We ran DD-PBE0 on HSE06 geometries on the Li(Ga) defect in GaN (charge 0, spin 1, about Cs symmetry, nucleus: Ga with 4 N at 1.94 to 1.95 Å, 3.54 Å from the atom with the most spin) (remark: the isotropic part lacks core polarization) and found that its A_iso(⁶⁹Ga) is -6.58 MHz and its axial hyperfine coupling constant b of ⁶⁹Ga (with A∥ = a + 2b) is 0.25 MHz.
We ran HSE06 hybrid DFT on gallium-site technetium in monoclinic InGaZnO₄ (P2/m) (Ga and Zn ordered in rows, charge +3, spin 1/2, about Cs symmetry, nucleus: Ga with 4 O at 1.84 to 1.91 Å, 3.3 Å from the atom with the most spin) (remark: the isotropic part lacks core polarization) and found that its A_iso(⁶⁹Ga) is 29.6 MHz and its axial hyperfine coupling constant b of ⁶⁹Ga (with A∥ = a + 2b) is 2.46 MHz.
When a vacancy of Ga next to interstitial H in β-Ga2O3 (C2/m) (charge -1, spin 1/2, on the Ga site with 4 O at a mean 1.84 Å, about Cs symmetry, nucleus: Ga with 6 O at 1.95 to 2.05 Å, part of the defect, 3.66 Å from the atom with the most spin) is calculated with r2SCAN on HSE06 geometries (remark: the isotropic part lacks core polarization; in a test radical the isotropic part was over 25% off the all-electron value), the A_iso(⁶⁹Ga) is -4.13 MHz and the axial hyperfine coupling constant b of ⁶⁹Ga (with A∥ = a + 2b) is 0.40 MHz.